Within r²SCAN, SrRu₂BP (I4mm, no. 107) is found to have a size of the Ru NMR quadrupolar coupling CQ of 137 MHz, a highest nuclear quadrupole resonance frequency of ruthenium of 40.9 MHz, an EFG Vzz (B) of 1.94 ×10²¹ V/m², an asymmetry parameter of the electric field gradient at B of 0.00, a size of the B NMR quadrupolar coupling CQ of 1.90 MHz and a highest nuclear quadrupole resonance frequency of boron of 0.950 MHz.